[r2SCAN] CuNi3Ge2 [Imma]: volume = 11.9 Å³ per atom